Simulation summary

PBEsol on HSE06 geometries gives C on the O site neighboring Ta on the Hf site (CO–TaHf) in monoclinic hafnium oxide in No. 14 (charge +2, spin 1/2, on the O site with 3 Hf at a mean 2.08 Å, about C1 symmetry, nucleus: Hf with 6 O at 2.06 to 2.24 Å and 1 C at 2.28 Å, 2.28 Å from the atom with the most spin) (remark: hardly checked against measurements for such a metal; the isotropic part lacks core polarization) an isotropic component of the ¹⁷⁷Hf hyperfine tensor of -10.7 MHz and a dipolar ¹⁷⁷Hf hyperfine coupling constant T (A∥ = a_iso + 2T) of 0.92 MHz.